Computed values

AgFe4F14 (Pnnm) by r2SCAN+U → ΔE$_{f}$ -2.38 eV/atom